Within r2SCAN+rVV10, a shorted capacitor of polar (Pca21) Hf0.5Zr0.5O2 (001) on Ti-ended TiN(111) and under Ta-ended TaN(111) (8 cation planes thick, ordered alloy, rock-salt TiN and rock-salt TaN strained to fit the film, abrupt single-domain model, polarization counted from cubic fluorite, polarized toward the top interface, planes counted from the interface that the polarization points away from) (remark: not checked against measurements) is found to have a Bader charge averaged over the cations in cation plane 1 of 2.23 e, a Bader charge averaged over the cations in cation plane 2 of 2.66 e, a Bader charge averaged over the cations in cation plane 3 of 2.67 e, a Bader charge averaged over the cations in cation plane 4 of 2.67 e, a Bader charge averaged over the cations in cation plane 5 of 2.67 e and a Bader charge averaged over the cations in cation plane 6 of 2.67 e.